formula; system; theory; remark; result
Ta(110) with 0.8 Br per nm² on its terrace; etch step *Ta + *Br → TaBr(g) (the Ta is an adatom, and takes Br from the terrace), 1.23 nm² cell; transition-state theory on rev-vdW-DF2//r2SCAN+rVV10; "not checked against measurements; a higher saddle may lie on the way; its electronic state is in doubt; the products lie above the transition state"; "log10(k [s⁻¹]) of the activated step at 25 °C 6.0; log10(k [s⁻¹]) of the activated step at 250 °C 8.8; log10(k [s⁻¹]) of the activated step at 600 °C 10.3"
InP (110) surface, otherwise clean; "reaction Al(CH3)2* → AlCH3* + CH3* (decomposition of an adsorbed fragment; the group's CH3 moves to a surface In atom that is bonded to its site, and its Al atom bonds to a surface P atom that is two bonds from its site) at two bonded surface atoms (In-CH3 and P-Al(CH3)2), surface cell area 1.47 nm²"; transition-state theory on HSE06-D3(BJ)//r2SCAN+rVV10; "r2SCAN+rVV10 missed its lab check on barriers; the surface rearranged as it relaxed"; "log₁₀ of the first-order rate constant for crossing the barrier from the start of the path, in s⁻¹, at 400 °C 7.4; log₁₀ of the first-order rate constant for crossing the barrier from the start of the path, in s⁻¹, at 550 °C 8.4; log₁₀ of the first-order rate constant for crossing the barrier from the start of the path, in s⁻¹, at 700 °C 9.1"
amorphous SiO2 with a surface OH density of 4.1 nm⁻²; "reaction O-H* + O-SiHMe(OEt)* → (O)2SiHMe* + EtOH (later ligand exchange; following O-H* + SiHMe(OEt)2 → O-SiHMe(OEt)* + EtOH; the grafted Si is bonded to one O of the surface), 1.45 nm² surface cell"; transition-state theory on HSE06-D3(BJ)//r2SCAN+rVV10 with a ωB97M-V cluster correction; "r2SCAN+rVV10 missed its lab check on barriers; one patch of a glass that a learned potential made; the reference surface relaxed to a lower form"; "decadic logarithm of the unimolecular rate constant in s⁻¹ for barrier crossing at 100 °C -7.6; decadic logarithm of the unimolecular rate constant in s⁻¹ for barrier crossing at 200 °C -3.6; decadic logarithm of the unimolecular rate constant in s⁻¹ for barrier crossing at 300 °C -0.9; decadic logarithm of the unimolecular rate constant in s⁻¹ for barrier crossing at 400 °C 0.9"
hydroxylated h-La2O3(0001) with 10.0 OH/nm²; "reaction O-H* + O-La(iPrCp)2* → (O)2La(iPrCp)* + iPrCpH (later ligand exchange; following O-H* + La(iPrCp)3 → O-La(iPrCp)2* + iPrCpH; the grafted La is bonded to one O and two OH of the surface), surface cell area 1.20 nm²"; transition-state theory on HSE06-D3(BJ)//r2SCAN+rVV10; "r2SCAN+rVV10 missed its lab check on barriers; the products lie above the transition state"; "common logarithm of the reaction rate constant over the barrier (s⁻¹) at T = 100 °C -0.1; common logarithm of the reaction rate constant over the barrier (s⁻¹) at T = 200 °C 2.6; common logarithm of the reaction rate constant over the barrier (s⁻¹) at T = 300 °C 4.4; common logarithm of the reaction rate constant over the barrier (s⁻¹) at T = 400 °C 5.6"
clean GaAs (110); "reaction Mg(C5H5)2(g) → MgC5H5* + C5H5* (dissociative adsorption; MgC5H5 goes to the Ga atom and C5H5 to the As atom) at two top atoms that face each other across a trough (bare Ga and bare As), surface cell area 1.35 nm²"; transition-state theory on HSE06-D3(BJ)//r2SCAN+rVV10; "r2SCAN+rVV10 missed its lab check on barriers; a lower path may exist"; "log10 of the rate constant in s⁻¹ from an intermediate at 400 °C -5.7; log10 of the rate constant in s⁻¹ from an intermediate at 550 °C -2.2; log10 of the rate constant in s⁻¹ from an intermediate at 700 °C 0.2"
β-Si3N4(0001) with 6.0 NH2 and 6.0 NH per nm²; etch step (*N)2(*NH)Si(OCH3) + HF(g) + H2O(g) → (*N)2(*NH)SiF + CH3OH(g) + H2O(g) (HF replacing OCH3, with H2O as the proton's relay), 1.50 nm² cell; transition-state theory on r2SCAN+rVV10; "this method missed its lab check on barriers; a lower path may exist; a proton is already shared or passed in the adsorbed state"; "base-10 logarithm of the first-order rate constant in s⁻¹ for reaction of the adsorbed reactant at 25 °C -20.0; base-10 logarithm of the first-order rate constant in s⁻¹ for reaction of the adsorbed reactant at 250 °C -6.8; base-10 logarithm of the first-order rate constant in s⁻¹ for reaction of the adsorbed reactant at 600 °C 0.2"
clean Ge(001)-(2×1); reaction PH2C(CH3)3(g) → PHC(CH3)3* + H* (dissociative adsorption) at the two atoms of one dimer (bare Ge and bare Ge), surface cell area 2.56 nm²; transition-state theory on r2SCAN+rVV10; this method missed its lab check on barriers; "log₁₀ of the first-order rate constant for reaction from the adsorbed state, in s⁻¹, at 300 °C 5.8; log₁₀ of the first-order rate constant for reaction from the adsorbed state, in s⁻¹, at 400 °C 6.8; log₁₀ of the first-order rate constant for reaction from the adsorbed state, in s⁻¹, at 500 °C 7.6"
LaF3 (0001) surface; ligand transfer F* + HfCl4 → Cl* + HfFCl3, which hands Cl to a top La atom (originally bonded to 9 F), surface unit cell of 1.33 nm²; transition-state theory on r2SCAN+rVV10; "this method missed its lab check on barriers; a higher saddle may lie on the way; a lower path may exist; the products lie above the transition state"; "log10 of the first-order rate constant in s⁻¹ for reaction of the adsorbed reactant at 150 °C 6.1; log10 of the first-order rate constant in s⁻¹ for reaction of the adsorbed reactant at 250 °C 7.4; log10 of the first-order rate constant in s⁻¹ for reaction of the adsorbed reactant at 350 °C 8.3"
hydroxylated bixbyite In2O3(111), with 3.4 bridging OH per nm²; "reaction O-InCl2* + H2O → O-InCl(OH)* + HCl (co-reactant's ligand exchange; following O-H* + InCl3 → O-InCl2* + HCl; the grafted In is bonded to one O and one OH of the surface), 1.78 nm² cell"; transition-state theory on HSE06-D3(BJ)//r2SCAN+rVV10; "r2SCAN+rVV10 missed its lab check on barriers; a higher saddle may lie on the way; the products lie above the transition state; the saddle may be that of another motion"; log₁₀ of the first-order rate constant for reaction from the adsorbed state, in s⁻¹, at 400 °C 2.4
hydroxylated β-Ga2O3(010) surface (5.8 terminal OH nm⁻², 5.8 bridging OH nm⁻²); "reaction O-H* + O-Ga(NMe2)2* → (O)2Ga(NMe2)* + HNMe2 (later ligand exchange; following O-H* + Ga(NMe2)3 → O-Ga(NMe2)2* + HNMe2; the grafted Ga is bonded to one O and one OH of the surface), surface cell area 1.37 nm²"; transition-state theory on rev-vdW-DF2//r2SCAN+rVV10; "r2SCAN+rVV10 missed its lab check on barriers; other bonds change too; the products lie above the transition state"; "log10 of the rate constant in s⁻¹ from an intermediate at 100 °C 6.9; log10 of the rate constant in s⁻¹ from an intermediate at 200 °C 8.1; log10 of the rate constant in s⁻¹ from an intermediate at 300 °C 9.0; log10 of the rate constant in s⁻¹ from an intermediate at 400 °C 9.5"
bare TiN(100) surface; "reaction WF5* → WF4* + F* (further dissociation; following WF6 → WF5* + F*; the grafted W is bonded to one N of the surface), surface cell area 1.16 nm²"; transition-state theory on RPBE//r2SCAN+rVV10; "not checked against measurements; its electronic state is in doubt"; "common logarithm of the reaction rate constant over the barrier (s⁻¹) at T = 100 °C -4.5; common logarithm of the reaction rate constant over the barrier (s⁻¹) at T = 200 °C -0.8; common logarithm of the reaction rate constant over the barrier (s⁻¹) at T = 300 °C 1.6; common logarithm of the reaction rate constant over the barrier (s⁻¹) at T = 400 °C 3.2"
clean nickel (111) surface; reaction MoCl5 → MoCl4* + Cl* (dissociative adsorption), surface cell area 0.83 nm²; transition-state theory on r2SCAN+rVV10; this method missed its lab check on barriers; "log₁₀ of the first-order rate constant for reaction from the adsorbed state, in s⁻¹, at 100 °C 11.4; log₁₀ of the first-order rate constant for reaction from the adsorbed state, in s⁻¹, at 200 °C 11.7; log₁₀ of the first-order rate constant for reaction from the adsorbed state, in s⁻¹, at 300 °C 11.8; log₁₀ of the first-order rate constant for reaction from the adsorbed state, in s⁻¹, at 400 °C 11.9"
α-AlF3, (11-20) surface; ligand transfer F* + BCl3 → Cl* + BFCl2, which hands Cl to a top Al atom (originally bonded to 5 F), surface unit cell of 1.39 nm²; transition-state theory on r2SCAN+rVV10; "this method missed its lab check on barriers; a lower path may exist; the products lie above the transition state"; "log10 of the first-order rate constant in s⁻¹ for reaction of the adsorbed reactant at 150 °C 9.7; log10 of the first-order rate constant in s⁻¹ for reaction of the adsorbed reactant at 250 °C 10.5; log10 of the first-order rate constant in s⁻¹ for reaction of the adsorbed reactant at 350 °C 11.0"
hydroxylated rutile SnO2(110) with 4.7 terminal and 4.7 bridging OH groups per nm²; reaction O-H* + ZnEt2 → O-ZnEt* + C2H6 (first ligand exchange), surface cell area 1.29 nm²; transition-state theory on RPBE//r2SCAN+rVV10; "r2SCAN+rVV10 missed its lab check on barriers; charge probably enters the slab's conduction band, so it's sensitive to the k-mesh and method; sensitive to the slab's thickness; the path was followed in a higher electronic state; the surface has already gained unpaired spins"; "log₁₀ of the first-order rate constant for reaction from the adsorbed state, in s⁻¹, at 100 °C 0.0; log₁₀ of the first-order rate constant for reaction from the adsorbed state, in s⁻¹, at 200 °C 2.7; log₁₀ of the first-order rate constant for reaction from the adsorbed state, in s⁻¹, at 300 °C 4.4"
bare GaN(10-10); "etch step *NH2 + *NH → *N + NH3(g) (NH3 forming from NH2 and a neighbouring NH; once the site has reacted with 3 HBr), 0.99 nm² cell"; transition-state theory on rev-vdW-DF2//r2SCAN+rVV10; "not checked against measurements; the initial surface may have a lower form; the products lie above the transition state"; "decadic logarithm of the rate coefficient in s⁻¹ for passage over the barrier at 25 °C -34.9; decadic logarithm of the rate coefficient in s⁻¹ for passage over the barrier at 250 °C -13.9; decadic logarithm of the rate coefficient in s⁻¹ for passage over the barrier at 600 °C -2.7"
Si2N2O (amorphous, surface groups per nm²: 1.7 NH2, 3.4 OH, 3.4 NH); etch step (*N)(*O)2Si(NH2) + HF(g) + H2O(g) → (*N)(*O)SiF(NH2) + *OH + H2O(g) (HF breaking the Si-O back bond, with H2O as the proton's relay), site: Si, initial bonds: O 1.63 Å, O 1.64 Å, N 1.71 Å, N 1.72 Å, bond broken: 1.63 Å, cell area: 1.18 nm²; transition-state theory on HSE06-D3(BJ)//r2SCAN+rVV10; "r2SCAN+rVV10 missed its lab check on barriers; a higher saddle may lie on the way; a lower path may exist; its edge-sharing tetrahedra may be unusually reactive; one patch of a glass that a learned potential made; one site of one small amorphous model; the products lie above the transition state; the surface is metastable, as it has a lower form"; "base-10 logarithm of the first-order rate constant in s⁻¹ for reaction of the adsorbed reactant at 25 °C -8.3; base-10 logarithm of the first-order rate constant in s⁻¹ for reaction of the adsorbed reactant at 250 °C 0.4; base-10 logarithm of the first-order rate constant in s⁻¹ for reaction of the adsorbed reactant at 600 °C 5.0"
otherwise hydrogen-terminated Si(001)-2×1 surface; reaction Sb(CH3)3(g) → Sb(CH3)2* + CH3* (dissociative adsorption) at the two atoms of one dimer (bare Si and bare Si), 2.36 nm² surface cell; transition-state theory on HSE06-D3(BJ)//r2SCAN+rVV10; r2SCAN+rVV10 missed its lab check on barriers; log10 of the first-order rate constant in s⁻¹ for barrier crossing from the adsorbed state at 1000 °C 6.7
clean platinum (111) surface; "reaction Me* + H* → CH4 (ligand's removal by adsorbed hydrogen; following CH4 → Me* + H*), surface cell area 1.07 nm²"; transition-state theory on RPBE//r2SCAN+rVV10; "not checked against measurements; its electronic state is in doubt"; "common logarithm of the reaction rate constant over the barrier (s⁻¹) at T = 100 °C 2.4; common logarithm of the reaction rate constant over the barrier (s⁻¹) at T = 200 °C 4.7; common logarithm of the reaction rate constant over the barrier (s⁻¹) at T = 300 °C 6.2; common logarithm of the reaction rate constant over the barrier (s⁻¹) at T = 400 °C 7.3"
amorphous Ta2O5 with 4.7 OH/nm²; "reaction O-H* + O-TiCl3* → (O)2TiCl2* + HCl (later ligand exchange; following O-H* + TiCl4 → O-TiCl3* + HCl; the grafted Ti is bonded to two O and one OH of the surface), surface cell area 1.27 nm²"; transition-state theory on r2SCAN+rVV10; "this method missed its lab check on barriers; may be largely strain; one patch of a glass that a learned potential made"; "common logarithm of the reaction rate constant over the barrier (s⁻¹) at T = 100 °C 2.5; common logarithm of the reaction rate constant over the barrier (s⁻¹) at T = 200 °C 4.6; common logarithm of the reaction rate constant over the barrier (s⁻¹) at T = 300 °C 6.0; common logarithm of the reaction rate constant over the barrier (s⁻¹) at T = 400 °C 7.0"
Cl-terminated Si0.5Ge0.5(100)-(2×1) surface with one Cl per dimer atom; "etch step (*Ge)(*Si)GeCl2 + Cl(g) → (*Si)GeCl3 + *Ge• (Cl• breaking the Ge-Ge back bond; once the site has reacted with 1 Cl2), at a site where one Ge atom starts bonded to Cl at 2.18, Cl at 2.27, Si at 2.44, Ge at 2.53 Å, 1.22 nm² cell"; transition-state theory on HSE06-D3(BJ)//r2SCAN+rVV10; "this method missed its lab check on barriers; includes the strain of a crowded layer; one random arrangement of the alloy; semilocal DFT tends to lower or remove radicals' barriers; the saddle may be that of another motion"; "log10 of the first-order rate constant in s⁻¹ for reaction of the adsorbed reactant at 25 °C 9.3; log10 of the first-order rate constant in s⁻¹ for reaction of the adsorbed reactant at 250 °C 10.5; log10 of the first-order rate constant in s⁻¹ for reaction of the adsorbed reactant at 600 °C 11.1"
otherwise H-terminated InN(0001); "reaction In(CH3)3(g) + NH2* → NH(In(CH3)2)* + CH4(g) (exchange with a surface group; the two bonds swap partners) at a surface In atom, three-quarters of the surface atoms H-terminated, an adjacent In among them, A = 1.30 nm² per cell"; transition-state theory on r2SCAN+rVV10; "not checked against measurements; a lower path may exist; the surface rearranged as it relaxed"; "log₁₀ of the first-order rate constant for reaction from the adsorbed state, in s⁻¹, at 400 °C 4.2; log₁₀ of the first-order rate constant for reaction from the adsorbed state, in s⁻¹, at 550 °C 5.6; log₁₀ of the first-order rate constant for reaction from the adsorbed state, in s⁻¹, at 700 °C 6.6"
hydroxylated α-Al2O3(0001), with 15.3 bridging OH per nm²; "reaction O-WF5* + H2O → O-WF4(OH)* + HF (co-reactant's ligand exchange; following O-H* + WF6 → O-WF5* + HF; the grafted W is bonded to one O of the surface), 1.37 nm² cell"; transition-state theory on rev-vdW-DF2//r2SCAN+rVV10; r2SCAN+rVV10 missed its lab check on barriers; "log10 of the first-order rate constant in s⁻¹ for barrier crossing from the adsorbed state at 300 °C 3.4; log10 of the first-order rate constant in s⁻¹ for barrier crossing from the adsorbed state at 400 °C 4.5"
(-111) surface of monoclinic HfO2, hydroxylated with 2.3 terminal and 2.3 bridging OH per nm²; reaction OH* + N2H4 → NHNH2* + H2O (surface group's replacement), 1.31 nm² surface cell; transition-state theory on RPBE//r2SCAN+rVV10; "not checked against measurements; the barrier may be largely the molecule's release from another site"; "log10 of the first-order rate constant in s⁻¹ for barrier crossing from the adsorbed state at 100 °C -0.7; log10 of the first-order rate constant in s⁻¹ for barrier crossing from the adsorbed state at 200 °C 2.1; log10 of the first-order rate constant in s⁻¹ for barrier crossing from the adsorbed state at 300 °C 3.9; log10 of the first-order rate constant in s⁻¹ for barrier crossing from the adsorbed state at 400 °C 5.1"
GaSb (110) surface, otherwise clean; "reaction AsH2* + H* → AsH* + H2(g) (elimination from an adsorbed fragment; the group's H leaves with the other site's H) at two bonded surface atoms (Ga-AsH2 and Sb-H), surface cell area 1.58 nm²"; transition-state theory on RPBE//r2SCAN+rVV10; not checked against measurements; "common logarithm of the reaction rate constant over the barrier (s⁻¹) at T = 400 °C 3.0; common logarithm of the reaction rate constant over the barrier (s⁻¹) at T = 550 °C 4.6; common logarithm of the reaction rate constant over the barrier (s⁻¹) at T = 700 °C 5.8"